CdZn2S3 (cadmium zinc sulfide) (Imm2, no. 44), (100) face, 5.8 Å film | rev-vdW-DF2 | ionization energy 6.1 eV
La3AgO6 (lanthanum silver oxide) (P2/m, no. 10), (110) face, 9.5 Å film | HSEsol | ionization energy 6.4 eV